rutile SnO2, point defect Al_Sn, charge -1, atom: Sn with 6 O at 2.05 to 2.10 Å, 3.1 Å from the defect by r2SCAN => Bader charge of Sn (ground state) 2.56 e, change in the Bader charge of Sn (from the perfect crystal) -0.02 e